Crystal	System	Theory	Remark	Shortest Ni-Si bond distance [Å]	d_max(Ni–Si) [Å]	Bond length between surface Ni and adsorbate Ti [Å]
bare NiSi(010), in the setting Pnma, whose b is the shortest axis	surface Ni atom (bonded to 6 Si, and to Ti of the adsorbate; 1.2 Å below the adsorbate-free surface's top heavy atom; one of 2 alike) beside reacted TiCl4 (split into Cl3Ti (on Ni and Si) and Cl (on Si)), coverage 0.89 per nm²	r2SCAN+rVV10	the thin slab distorts; the surface is metastable, as it has a lower form; other products may be lower	2.35	2.64	2.77